DFT results

| Formula | Symmetry | Case | Method | Remark | Result |
|---|---|---|---|---|---|
| bare C54-phase TiSi₂(001) | - | reaction Ru(tmm)(CO)3 → Ru(CO)3* + tmm* (Ru(tmm)(CO)3 = tricarbonyl(trimethylenemethane)ruthenium) at a full inhibitor layer of aniline (bound by aniline → C6H6N* + H*; 4.5 per nm²), 1.57 nm² periodic slab, gas held at 10 Pa | transition-state theory on optB88-vdW//r2SCAN+rVV10 | not checked against measurements; from a constrained structure, not a true saddle; the inhibitors move aside, over an unknown barrier; the slab has a lower form; with estimated vibrations | Arrhenius activation energy of the reaction from the adsorbed state (250 °C) 3.92 eV; log10 of the rate constant of the reaction from the adsorbed state in s⁻¹ (250 °C) -26.3; log10 of the reaction probability per collision (250 °C) -39.9 |
| crystalline silicon (Fd-3m) with 2.3×10²⁰ cm⁻³ of antimony impurities occupying 0.463% of the lattice sites | - | periodically repeated neutral dopants, lattice constants fixed at the undoped r2SCAN values, no SOC | TASK on r2SCAN geometries | not checked against measurements | shift of the valence band edge on doping (aligned at the host's cores) -0.013 eV; spectral weight kept by the valence band edge 100 %; share of the valence band edge on Sb 0.8 %; shift of the conduction band edge on doping (aligned at the host's cores) -0.028 eV; spectral weight kept by the conduction band edge 99 %; share of the conduction band edge on Sb 1.9 % |
| (100)-oriented 180° domain wall in tetragonal PbTi₀.₈₃₃Zr₀.₁₆₇O₃ | - | 180-site random alloy, single realization | r2SCAN+rVV10 | - | mean bond length of Pb (inside a domain) 2.691 Å; mean bond length of Ti (inside a domain) 1.963 Å; mean bond length of Zr (inside a domain) 2.103 Å; mean bond length of Pb (at the wall) 2.850 Å; mean bond length of Ti (at the wall) 1.971 Å; mean bond length of Zr (at the wall) 2.096 Å |
| SiC (silicon carbide) | P6₃mc | intrinsic I2 fault on the (0001) plane, image separation of 50 Å | HSE06 on r2SCAN geometries | - | calculated band gap narrowing 0.324 eV; valence band edge relative to the perfect crystal's 0.040 eV; conduction band edge relative to the perfect crystal's -0.284 eV; calculated band gap without the fault 3.160 eV |